DFT results

crystal & space group & case & method & result \\
\hline
In2Ga3AlAs6 & P3m1 & +0.5% biaxial strain in the (0001) plane & DFT (PBEsol) & energy relative to the unstrained cell 0.463 meV/atom; mean in-plane stress, positive in tension 0.669 GPa \\
monocalcium ferrite & Cmcm & -2% uniaxial strain along [001] & SevenNet-0 (machine-learned potential) & energy relative to the unstrained cell 2.670 meV/atom; uniaxial stress, positive in tension -3.885 GPa \\
FeSi-type RuGe & - & -3% uniaxial strain along [110], other dimensions held & PET-MAD-S 1.6 (machine-learned potential) & energy relative to the unstrained cell 10.45 meV/atom; uniaxial stress, positive in tension -8.156 GPa \\
InGaO3 & R-3 & -2.4% uniaxial strain along [1-100] & PET-OMat-S (machine-learned potential) & energy relative to the unstrained cell 4.469 meV/atom; uniaxial stress, positive in tension -5.072 GPa \\